First-principles data

crystal  symmetry  functional  E_f [eV/atom]
Ir2MnSn  Cmmm  r²SCAN  -0.25
Al1 Ga1 Ni2 S5  Cm, No. 8  r²SCAN+rVV10  -0.80
Ge2 Ir1 O6  P42/mnm, No. 136  r²SCAN  -1.48
Fe1 Mn1 Si5  Cmcm, No. 63  r²SCAN  -0.14
ZrP2  Pnma  r²SCAN+rVV10  -1.11
Fe1 Mg1 Ni1 Se4 Sn1  Pmmm, No. 47  r²SCAN+rVV10  -0.59
Cl4 Gd1 K1 Y1  P1, No. 1  r²SCAN  -2.18
Cu1 O2 Pd1  Cmme, No. 67  r²SCAN+U  -0.76
Al1 Bi1 Sn2  P-3, No. 147  r²SCAN+rVV10  0.04
Cu4 Fe1 Ga3 O11 Rh2  P3m1, No. 156  r²SCAN+U  -1.37
Be2NH  R-3m  SCAN  -0.79
Cs8 O12 Pb7 Zn1  R3, No. 146  r²SCAN+rVV10  -1.43